Cr₄GaS₈ in F4̄3m by PET-OMat-S (machine-learned potential) → mean atomic volume 18.7 Å³ per atom
Sc₃LaC in Pm3̄m by DFT-LDA → mean atomic volume 19.7 Å³ per atom